Computed values

Q: What does HSE06 give for Cd$_3$PtO$_2$(BO$_3$)$_2$ in C2/m, #12?
A: The computed minimum vertical gap between the valence and conduction bands is 3.38 eV, the bandgap calculated with spin–orbit coupling (SOC) is 3.44 eV and the computed SOC-corrected minimum direct gap is 3.44 eV.

Task: estimate the HSE06 result for C$_{12}$H$_6$O$_4$S$_2$ in P2$_1$/c, #14.
Answer: computed minimum vertical gap between the valence and conduction bands 3.14 eV and bandgap calculated with spin–orbit coupling (SOC) 3.04 eV

Q: What does HSE06 give for NaLaMgH$_6$ in P3, #143?
A: The computed minimum vertical gap between the valence and conduction bands is 4.39 eV and the bandgap calculated with spin–orbit coupling (SOC) is 4.11 eV.

Q: What does HSE06 give for Fr$_2$TeBr$_4$Cl$_2$ in I4/mmm, #139?
A: The computed minimum vertical gap between the valence and conduction bands is 3.02 eV, the bandgap calculated with spin–orbit coupling (SOC) is 2.56 eV and the computed SOC-corrected minimum direct gap is 2.90 eV.

Q: What does HSE06 give for C$_{12}$H$_{12}$N$_2$O$_4$S$_2$ in C2/c, #15?
A: The computed minimum vertical gap between the valence and conduction bands is 3.37 eV and the bandgap calculated with spin–orbit coupling (SOC) is 3.37 eV.

Q: What does HSE06 give for YGaTeO$_6$ in P$\bar{3}$1c, #163?
A: The computed minimum vertical gap between the valence and conduction bands is 5.39 eV, the bandgap calculated with spin–orbit coupling (SOC) is 5.33 eV and the computed SOC-corrected minimum direct gap is 5.38 eV.

Task: estimate the GW (G0W0 from r2SCAN) result for Ba2InSbO6 in Fm-3m.
Answer: computed minimum vertical gap between the valence and conduction bands 3.09 eV, Z$_{VBM}$ 0.77, Z factor at the conduction band edge 0.84, bandgap calculated with spin–orbit coupling (SOC) 3.09 eV and computed SOC-corrected minimum direct gap 3.09 eV

Q: What does r2SCAN+rVV10 give for BaPbCdBr$_6$ in P$\bar{3}$1c, #163?
A: The computed minimum vertical gap between the valence and conduction bands is 3.94 eV and the bandgap calculated with spin–orbit coupling (SOC) is 3.54 eV.

Task: estimate the r2SCAN result for Cs3LaF7 in Cm.
Answer: computed minimum vertical gap between the valence and conduction bands 0.74 eV

Task: estimate the HSE06 result for C$_{10}$H$_{18}$N$_2$O$_8$Zn in P2$_1$/c, #14.
Answer: computed minimum vertical gap between the valence and conduction bands 4.60 eV and bandgap calculated with spin–orbit coupling (SOC) 4.60 eV

Q: What does HSE06 give for NbS$_4$ in C2/c, #15?
A: The computed minimum vertical gap between the valence and conduction bands is 1.67 eV and the bandgap calculated with spin–orbit coupling (SOC) is 1.60 eV.

Task: estimate the HSE06 result for Na$_3$Dy$_2$HoS$_6$ in C2/m, #12 (remark: 4f levels left out).
Answer: computed minimum vertical gap between the valence and conduction bands 3.60 eV